Calculated properties

BaSr₂In₆O₁₂ (space group P-6, hexagonal); DFT (r2SCAN); atomic volume 13.7 Å3/atom
alpha-germanium(II) sulfide, scheme: MBD-FI, parts: layers; the tool for HSE06 with many-body dispersion; exfoliation energy E_exf at the HSE06 level with no vdW term 8.1 meV/Å^2
orthorhombic CaHfO3 (space group Pnma), (001) surface; the study of adsorption in HSE06 (starting from r²SCAN's structures); F adsorption energy (HSE06) 0.48 eV
MgAg₇Zn₄ (132) (space group Cmmm, orthorhombic); DFT (r2SCAN); electron work function 4.43 eV
Mn₂Ru₄GaGe (space group R-3m, rhombohedral); DFT (r2SCAN); volumetric mass density 10.28 g/cm³; formation energy ΔEcp relative to the most competing phases -11 meV/atom; cohesive energy (E_coh) 5.15 eV/atom; density of states at the Fermi level 0.53 per eV per atom
Sr₄IrZn₃ (001) (space group Pmm2, orthorhombic); DFT (r2SCAN); r2SCAN-calculated adsorption energy E_ads for H₂O -0.79 eV; r2SCAN-calculated adsorption energy E_ads for NH₃ -0.64 eV; E_ads(H₂O) − E_ads(NH₃) (r2SCAN) -0.144 eV
Ag₃Hg₂In₃Te₈ (space group P-4, tetragonal); a fit to the RPA's screening (on r²SCAN's bands); inverse screening length 1.12 Å⁻¹
Mg₃ZnS₄ (space group P-43m, cubic); DFT (r2SCAN); formation energy -1.47 eV/atom
Hf₅TiN₆ (space group C2/m, monoclinic); DFT (r2SCAN) (remark: 100% if the elements aren't told apart); Wulff area ratio A_{hkl}/A_total for the dominant form 67 %
Bi₃VO₇ (space group P-1, triclinic); G₀W₀@r²SCAN (with r²SCAN's spin-orbit coupling added); computed smallest direct gap from G0W0 with spin-orbit coupling 4.22 eV; computed energy of the minimum direct gap above Eg in G₀W₀ with SO coupling 0.00 eV
Ga₈AlGe₃Br₃₂ (space group C2/m, monoclinic); rev-vdW-DF2; computed energy band gap 0.00 eV
TbBr (terbium monobromide) (space group R-3m, rhombohedral), (0001) facet; DFT (r2SCAN); r2SCAN-calculated adsorption energy E_ads for OOH 4.043 eV
Y₂IrSi (001) (space group Amm2, orthorhombic); RPBE; RPBE-calculated oxygen adsorption energy ΔE_O* -1.928 eV
Li₂ReBr₆ (001) (space group C2/m, monoclinic); r²SCAN+rVV10; γ_surf 0.11 J m-2
CuCd₂AlTe₄ (102) (space group I-42m, tetragonal); r²SCAN+rVV10; γ_surf 0.45 J m-2
Ca3Cr2Ti3O12 (space group Ia-3d); r²SCAN+U; bulk modulus B0 132 GPa
rutile tin(IV) oxide; HSEsol; formation energy -1.78 eV/atom; vs experimental value: formation enthalpy -138.8 kcal/mol (rutile)
MnAl₂Si (111) (space group P4₂/mnm, tetragonal); RPBE; RPBE-calculated carbon adsorption energy ΔE_C* 1.67 eV
BaTi₂O₅ (BT2) (space group C2, monoclinic); DFT (r2SCAN); bulk modulus B0 132 GPa
SbS₂ (010) (space group C2/m, monoclinic), atoms: as cut; band alignment in G0W0 (on r²SCAN's bands); G0W0 ionization potential 5.96 eV; electron affinity χ at the G_0W_0 level 4.32 eV
Y₃Mg (space group P6₃/mmc, hexagonal); DFT (r2SCAN); volumetric mass density 3.94 g/cm³; formation energy ΔEcp relative to the most competing phases 59 meV/atom; cohesive energy (E_coh) 3.52 eV/atom; density of states at the Fermi level 1.23 per eV per atom
Cu₂CdGeSe₃S (space group Cm, monoclinic); r²SCAN+rVV10; formation energy -0.43 eV/atom
Cs3(CO3)Cl (space group Pnma); r²SCAN+rVV10; formation energy -1.96 eV/atom
CaMgP₂O₇ (calcium magnesium diphosphate) (space group P-1, triclinic); r²SCAN+U; total magnetic moment per atom 0.00 Bohr magnetons per atom